r²SCAN gives PtGa₂SrO₆ [R-3] an onset of strong absorption (10 per μm) of 4.511 eV, a reflectance at 589 nm of 12.94 %, a refractive index at 589 nm of 2.124, an extinction coefficient at 589 nm of 0.000, a refractive index at 193 nm of 1.405 and an extinction coefficient at 193 nm of 1.797.

MACE-MPA-0 (machine-learned potential) gives CaZnCdSeO6 [R3] a bulk modulus of 123 GPa.

GAM predicts that Ni₂AgIO₆ [R3] (ε_biax = +2% in the (0001) plane, all other strains zero) (remark: not the ground state) has a net magnetic moment of 0.40 μB per atom.

MACE-MPA-0 (machine-learned potential) predicts that In₆Rh₄Sc₃Zr₃ [Amm2] (remark: without LO-TO splitting) has a highest zone-center phonon frequency of 195 cm⁻¹.

AM05 gives ZrTa2Al4 [I4/mmm] a formation energy of -0.36 eV per atom.

Measurements on unstrained NiAl3 (Pnma) find a band gap of 0 eV (metallic, no gap). vdW-DF predicts that nickel trialuminide [Pmmm] ((001) plane strained biaxially by -0.8%) has a calculated band gap of 0.00 eV.

r2SCAN+rVV10 predicts that Pb₃SnIn₂Fe₆ [Imm2] (at 9 gigapascals) (remark: not the ground state) has a volume of 17.5 Å³ per atom.

r²SCAN gives Cu₂CsP [I4₁/amd] (at 1 gigapascals) a calculated smallest direct gap of 1.213 eV.

PBEsol+DMFT predicts that Ruddlesden–Popper Sr3V2O7 [I4/mmm] (at 4.5 GPa) has a calculated band gap of 0.00 eV.

PBEsol gives RuPuB₄ [Cmmm] ([010] axis strained uniaxially by +2%) (remark: not the ground state) a density of states within about 0.4 eV of the Fermi level of 0.870 states/eV per atom, a spin polarisation near the Fermi level of 69.19 %, a largest spin moment on one atom of 4.147 μB, an energy relative to the unstrained cell of 5.796 meV/atom and a uniaxial stress, positive in tension of 9.098 GPa.

r²SCAN predicts that GaCo₂La₂ [R-3m] has a density of 6.043 g/cm³, a mean distance to the nearest neighbour of 2.550 Å, a lattice constant a of 4.120 Å, a lattice constant c of 26.10 Å and a mean distance from the Ga site to its 6 nearest neighbours of 2.436 Å.

PBEsol gives ScCu3AlO6 [R3m] a formation energy of -1.71 eV per atom.